Calculated properties

Crystal & Space group & System & Functional & Result \\
\hline
tetragonal CsK$_3$V$_2$F$_{12}$ & P-4m2, tetragonal & - & PBE+U & magnetic moment 0.11 μ_B/atom \\
RuRhCo2Al4 & Pmm2 & +0.5% uniaxial strain along [001] & MACE-MPA-0 (machine-learned potential) & total energy per atom referenced to zero strain 0.284 meV/atom; uniaxial stress (tension positive) 1.451 GPa \\
In2AlAs3 & P3m1 & - & PBE+D3(BJ) & elastic stiffness c44 25.75 GPa; VRH Poisson's ratio 0.285; empirically predicted hardness H$_V$ 4.465 GPa; polycrystalline longitudinal sound velocity 4.441 km s⁻¹; S-wave velocity of the polycrystalline material 2.437 km s⁻¹; Debye temperature from elastic constants 270.4 K \\
orthorhombic Tl$_2$Ga$_2$SeTe$_3$ & Fmm2, orthorhombic & +2% (100) biaxial strain, out-of-plane dimension fixed & GGA-PBEsol & mean nearest-neighbor separation 2.751 Å; shortest Se–neighbor distance in the first coordination shell 2.457 Å; distance from Se to its farthest first-shell neighbor 2.457 Å \\